First-principles data

Calculations on the (100) PdCo3Fe4 surface (No. 139) (thickness t = 7.7 Å) with r2SCAN meta-GGA yield a near-Fermi-level density of states (DOS, window half-width ≈ 0.2 eV) of 0.631 states/eV per atom, a spin polarization P close to the Fermi level of -38.29 % and a largest on-site spin moment of 3.294 μB.